{"formula": "Ni6PtMn", "sg": "No. 123", "case": "1 + 1 superlattice", "xc": "HSE06", "remark": "doubtful: it includes the strain energy of another functional's geometry", "formation energy [eV/atom]": -0.17}
{"formula": "ordered Mo0.5W0.5Pt2Co", "sg": "No. 38", "case": "1 + 1 superlattice", "xc": "SOGGA11", "remark": "doubtful: it includes the strain energy of another functional's geometry", "formation energy [eV/atom]": -0.24}
{"formula": "AlCoGe", "sg": "No. 62", "xc": "BEEF-vdW", "formation energy [eV/atom]": -0.26}
{"formula": "Cu3Ba2", "sg": "No. 166", "xc": "PET-OMat-S (machine-learned potential)", "formation energy [eV/atom]": 0.04}
{"formula": "ordered CaMgTa0.5Nb0.5N3", "sg": "No. 1", "case": "2 + 2 superlattice", "xc": "HSE06", "formation energy [eV/atom]": -1.17}
{"formula": "BiUTe", "sg": "No. 129", "xc": "HSE06", "remark": "doubtful: it includes the strain energy of another functional's geometry", "formation energy [eV/atom]": -1.01}
{"formula": "Po3AsP", "sg": "No. 13", "case": "2 + 2 superlattice", "xc": "rev-vdW-DF2", "formation energy [eV/atom]": 0.15}
{"formula": "AlB2-type TaB2", "sg": "No. 191", "lab value": "formation enthalpy -209.2 kJ/mol (hexagonal, 298 K)", "xc": "HSE06", "formation energy [eV/atom]": -0.72}
{"formula": "ordered Sr0.5Ca0.5Mg2InO", "sg": "No. 123", "case": "1 + 1 superlattice", "xc": "MACE-MPA-0 (machine-learned potential)", "formation energy [eV/atom]": -1.10}
{"formula": "ordered Cr2FeAl0.5Ga0.5", "sg": "No. 59", "case": "2 + 2 superlattice", "xc": "SOGGA", "remark": "doubtful: it includes the strain energy of another functional's geometry", "formation energy [eV/atom]": -0.11}
{"formula": "RuCoCaSiGe", "sg": "No. 99", "case": "1 + 1 superlattice", "xc": "PBEsol", "formation energy [eV/atom]": -0.58}
{"formula": "A15 Mo3Ge", "lab value": "formation enthalpy -21 kJ/mol, or -0.0544 eV/atom", "xc": "r²SCAN", "formation energy [eV/atom]": -0.16}